DFT results

rev-vdW-DF2 predicts that BH2OC(CH3)(CHC(CH3)(O)) adsorbed on the Rh (100) facet (remark: a lower, chelated state may have been missed; some starts fell apart, so it may be short-lived) has a shortest bond from adsorbate B to surface Rh of 2.23 Å, a shortest bond from adsorbate H to surface Rh of 1.65 Å, a shortest bond from adsorbate C to surface Rh of 2.12 Å, a shortest bond from adsorbate O to surface Rh of 2.15 Å, a longest B-H bond length within the adsorbate of 1.46 Å and a B-O bond length within the adsorbate of 1.41 Å.